DFT results

B20 OsSi, temperature: 600, bands: hse06, carriers: holes, doping: 19 by r2SCAN's bands fitted to HSE06's (with spin-orbit coupling) → E_g of the adopted band structure in HSE06 with spin-orbit interaction 0.77 eV
PdAu2SiSe4 (Ibam), temperature: 900, bands: hse06, carriers: holes, doping: 19 by r2SCAN's bands fitted to HSE06's (with spin-orbit coupling) → E_g of the adopted band structure in HSE06 with spin-orbit interaction 1.36 eV
MgSb2Te4 (R-3m, no. 166), temperature: 600, bands: hse06, carriers: holes, doping: 19 by r2SCAN's bands fitted to HSE06's (with spin-orbit coupling) → E_g of the adopted band structure in HSE06 with spin-orbit interaction 0.48 eV
ordered In0.5Ga1.5O3 (R-3, no. 148), temperature: 300, bands: hse06, carriers: electrons, doping: 19 by r2SCAN's bands fitted to HSE06's (with spin-orbit coupling) → E_g of the adopted band structure in HSE06 with spin-orbit interaction 3.90 eV
Tl2SiTe3 (P2_1/c, no. 14), temperature: 600, bands: hse06, carriers: electrons, doping: 19 by r2SCAN's bands fitted to HSE06's (with spin-orbit coupling) → E_g of the adopted band structure in HSE06 with spin-orbit interaction 0.77 eV
BaBeSiSe4 (Ama2, no. 40), temperature: 300, bands: hse06, carriers: holes, doping: 19 by r2SCAN's bands fitted to HSE06's (with spin-orbit coupling) → E_g of the adopted band structure in HSE06 with spin-orbit interaction 2.91 eV
PbGa4Ge3Sb4O24 (Pmm2), temperature: 300, bands: hse06, carriers: electrons, doping: 19 by r2SCAN's bands fitted to HSE06's (with spin-orbit coupling) → E_g of the adopted band structure in HSE06 with spin-orbit interaction 2.79 eV
AgP2 (P2_1/c, no. 14), temperature: 600, bands: hse06, carriers: holes, doping: 19 by r2SCAN's bands fitted to HSE06's (with spin-orbit coupling) → E_g of the adopted band structure in HSE06 with spin-orbit interaction 1.23 eV
WO3 (Pbcm, no. 57) by r2SCAN's bands fitted to HSE06's (with spin-orbit coupling) → E_g of the adopted band structure in HSE06 with spin-orbit interaction 2.60 eV
PbBiTe4 (R-3m, no. 166), temperature: 600, bands: hse06, carriers: holes, doping: 19 by r2SCAN's bands fitted to HSE06's (with spin-orbit coupling) → E_g of the adopted band structure in HSE06 with spin-orbit interaction 0.27 eV
CuSbTe2 (Pnma, no. 62), temperature: 600, bands: hse06, carriers: electrons, doping: 19 by r2SCAN's bands fitted to HSE06's (with spin-orbit coupling) → E_g of the adopted band structure in HSE06 with spin-orbit interaction 0.63 eV
AuSi2P3 (Cc, no. 9), temperature: 600, bands: hse06, carriers: electrons, doping: 19 by r2SCAN's bands fitted to HSE06's (with spin-orbit coupling) → E_g of the adopted band structure in HSE06 with spin-orbit interaction 0.67 eV